First-principles data

According to r2SCAN+rVV10, Cs2HgZnF6 in P4/mmm has an E_f of -2.5 eV/atom.
According to DFT-r2SCAN, CsZnGaS3 in P2221 has an E_f of -1.1 eV/atom.
According to r2SCAN+D4, As3PO2S4 in P-1 has a mean atomic volume of 23 Å3/atom.
At the r2SCAN+U level, Cs2MgMnF6 in Fm-3m (remark: the magnetic order is undecided) shows a largest site-resolved magnetic moment of 4.35 μB, a magnetization of 0.00 T and an energy gain of the FM state over the most stable alternative spin configuration of 0.0 meV per magnetic atom.